Within RPBE, W at the (21-31) twin boundary in hcp Ru (1.07 solute atoms per nm²) (remark: the same calculation in r2SCAN missed its lab check) is found to have a minimum segregation energy over all sites, relative to the most stable bulk Ru site (negative if bound) of -0.21 eV.